DFT results

[DFT-r2SCAN] Ra2BiIrO6 (Fm-3m): J_s = 0.15 T, Fermi-level spin polarization = -100 %
[DFT-r2SCAN] Hf2NiRh5 (Pbam): absorptive part of the interband relative permittivity at 0.5 eV = 45, absorptive part of the interband relative permittivity at 0.75 eV = 49, absorptive part of the interband relative permittivity at 1 eV = 48, absorptive part of the interband relative permittivity at 1.25 eV = 42, absorptive part of the interband relative permittivity at 1.5 eV = 31, absorptive part of the interband relative permittivity at 2 eV = 13
[DFT-r2SCAN] Nb2RuSi2 (C2/m): average atomic basin volume of niobium from Bader analysis = 14.7 Å^3, average atomic basin volume of ruthenium from Bader analysis = 17.6 Å^3, average atomic basin volume of silicon from Bader analysis = 14.4 Å^3
[r²SCAN+SOC] NaMnBi (P4/nmm): orbital contribution to the Mn magnetic moment with spins oriented along the c axis = 0.076 μB, orbital moment per Mn atom (M ∥ a) = 0.061 μB
[DFT-HSE06] RhTi6N4 (Cmcm): calculated bandgap = 0.00 eV
[DFT-r2SCAN] YScNiRu (P4mm), 99Ru Mössbauer spectrum: δ(Ru) relative to metallic Ru = -0.10 mm/s, Ru Mössbauer quadrupole coupling constant e²qQ = 0.20 mm/s, main component V_zz of the EFG tensor at Ru = 2.55 ×10²¹ V/m², η of the EFG at Ru = 0.00
[DFT-r2SCAN] Y6Au2Al (Immm): nearest-neighbour spacing d(Au–Au) = 2.83 Å, nearest-neighbour Y–Au distance = 2.84 Å, nearest-neighbour Y–Al distance = 3.14 Å
[DFT-r2SCAN] Ca4Ag2ZnIn (R-3m): Bader partial charge averaged over Ca sites = 1.32 e, Bader partial charge averaged over Ag sites = -1.33 e, Bader partial charge averaged over Zn sites = -1.18 e, Bader partial charge averaged over In sites = -1.45 e
[r²SCAN+U shifted to the HSE06 gap] Li2AgNiCl6 (P1): static refractive index n(0) = 2.24, electronic dielectric constant = 5.03, refractive index at 589 nm = 2.46, long-wavelength birefringence = 0.563, birefringence value (Δn) at λ = 589 nm = 0.981, direct optical absorption onset E_onset at 1 μm⁻¹ = 1.42 eV
[DFT-r2SCAN] Ti2Pd3Ag (P4mm): mean imaginary part of the interband dielectric function from 800 to 2500 nm = 20
[DFT-r2SCAN] Fe3Ir3Ga2 (Pmmm): ρλ product along the least favorable axis = 34.6 ×10⁻¹⁶ Ω m²
[DFT-HSE06] SrCa2MgF8 (P2/m): calculated E_g (direct) = 8.86 eV, calculated band gap with SOC = 8.86 eV